DFT results

Compound	Symmetry	Case	Theory	Remark	Formation energy [eV per atom]
Pt4Co4Si3Ge	Pm	-	PET-OMat-S (machine-learned potential)	-	-0.40
orthorhombic FeNiSb2O8	Cmmm	-	r2SCAN-L	doubtful: it includes the strain energy of another functional's geometry	-1.37
trigonal MgHgSeTe	P3m1	-	SevenNet-0 (machine-learned potential)	-	-0.59
tetragonal Al5Rh2Ta	I4/mmm	-	RPA@r2SCAN	-	-0.67
tetragonal CuMgBa6	I4/mmm	-	vdW-DF-cx	doubtful: it includes the strain energy of another functional's geometry	0.05
ScInN2	Cm	-	GGA-PBEsol	-	-0.93
tetragonal In3ZnPt4Y2	P-4m2	-	GGA-PBEsol	-	-0.69
tetragonal ordered Mg0.5Zn0.5Ag	P4/mmm	-	DFT-LDA	-	-0.17
orthorhombic CuCo2Ca2O5	Amm2	-	GGA-PBEsol	doubtful	-1.66
triclinic Al2Ga3InAs2Sb4	P1	P1 configuration, 36% heteroatomic pairs	GGA-PBEsol	-	-0.16
monoclinic Ga3AlS4Cl4	Cm	-	r2SCAN+D3(BJ)	-	-1.24
trigonal GeSn3S6Te2	P3m1	-	HSE06+D3(BJ)	doubtful: it includes the strain energy of another functional's geometry	-0.35